crystal & symmetry & case & functional & remark & surface energy σ [J/m^2] \\
\hline
Cu37 Ga9 Si6(01$\bar{1}$1) slab & P3 & - & r2SCAN & - & 1.3 \\
IrTe3 & P21/c & (10-1) surface & r2SCAN+rVV10 & - & 0.6 \\
B5 Ge1 Si1(20$\bar{1}$) slab & C2 & - & r2SCAN+rVV10 & may be polar & 2.4 \\
ordered Cu$_2$Se$_{2.5}$S$_{0.5}$(100) slab & Pmmn & - & r2SCAN & - & 0.3 \\
Tl2BiInSe4 & R-3m & (0001) surface & r2SCAN & - & 0.2 \\
Mo2 Nb1 Tc1 U8(021) slab & Pmmm & - & r2SCAN+rVV10 & - & 2.6 \\
Ag3 Cs1 La2 Te5(010) slab & Cmcm & - & r2SCAN+rVV10 & - & 0.4 \\
C2 Mo3(100) slab & Pnnm & - & r2SCAN & - & 2.5 \\
Cd1 Cs2 Ge1 Se4(201) slab & Pca2$_1$ & - & r2SCAN+rVV10 & perhaps lowered by a distortion & 0.4 \\
Re1 W1(102) slab & P4/nmm & - & PBEsol & perhaps lowered by a distortion & 3.3 \\
B4 Cs5 O12 Sc2 Tl1(001) slab & P1 & - & r2SCAN & - & 0.2 \\
Bi1 In1 Te2(21$\bar{3}$4) slab & R$\bar{3}$m & - & r2SCAN+rVV10 & - & 0.4 \\
Al1 Li1 S2(113) slab & P$\bar{4}$m2 & - & r2SCAN & - & 0.7 \\
Ag2InAlTe4 & I-4 & (211) surface & r2SCAN+rVV10 & - & 0.5 \\
B2 N3 Ni2 Y3(112) slab & I4/mmm & ISPIN = 1 & r2SCAN & - & 1.5 \\
Al6 Ba2 O16 Si2 Sr1(010) slab & C2 & - & r2SCAN & may be polar & 1.4 \\
N2 O4 Ta2 Ti1($\bar{1}$21) slab & P$\bar{1}$ & - & r2SCAN & - & 1.4 \\
K1 La3 Sr1 Te10(001) slab & I4mm & - & r2SCAN+rVV10 & - & 0.4 \\
Al1 As4 Ga1 Ge1 Hg1(211) slab & P$\bar{4}$2$_1$m & - & r2SCAN & - & 0.7 \\
Sc2 Si3(120) slab & Fdd2 & - & r2SCAN & - & 1.1 \\
B1 Pa1 Ru3(221) slab & Pm$\bar{3}$m & - & r2SCAN & - & 2.7 \\
chalcopyrite MgSnSb$_2$(110) slab & - & - & r2SCAN & - & 0.5 \\
B2 In1 Y2(10$\bar{1}$2) slab & P$\bar{6}$m2 & - & r2SCAN & - & 1.1 \\
TaNbNi8 & P4/m & (110) surface, no spin & r2SCAN & - & 2.7 \\